We ran HSE on a Si-site vacancy complexed with B replacing Ge in zinc-blende Si0.5Ge0.5 (an ordered alloy, charge -1, spin 1, about C3v symmetry, nucleus: Ge with 3 Si at 2.42 Å, with the most spin, mean of 3 alike) (remark: the ground state is unsure; the isotropic part lacks core polarization) and found that its principal ⁷³Ge hyperfine value (smallest in size) is -105 MHz, its principal ⁷³Ge hyperfine value (middle in size) is -106 MHz and its principal ⁷³Ge hyperfine value (largest in size) is -127 MHz.
We ran HSE on O in an interstitial position complexed with a Ge vacancy in diamond-cubic germanium (at the measured lattice, charge -1, spin 1/2, about Cs symmetry, nucleus: Ge with 4 Ge at 2.45 to 2.49 Å, 7.51 Å from the atom with the most spin) (remark: probably depends on the cell's size; sensitive to the k-mesh; the isotropic part lacks core polarization) and found that its principal ⁷³Ge hyperfine value (smallest in size) is -15.9 MHz, its principal ⁷³Ge hyperfine value (middle in size) is -16.5 MHz and its principal ⁷³Ge hyperfine value (largest in size) is -19.8 MHz.